First-principles data

| compound | case | theory | r(W–Cl) of the scissile bond [Å] | bond order (Mayer) of the W–Cl bond broken on going from reactants to products | r(H–N) of the scissile bond [Å] | bond order (Mayer) of the H–N bond broken on going from reactants to products | W–N separation for the bond created by the reaction [Å] | Mayer bond order of the W–N bond formed in the reaction |
|---|---|---|---|---|---|---|---|---|
| initial complex formed between W(NH2)Cl5 and NH3 in the gas phase before protolytic cleavage to W(NH2)2Cl4 and HCl | singlet | ωB97X-D3(BJ) | 2.43 | 0.91 | 1.02 | 0.93 | 2.28 | 0.55 |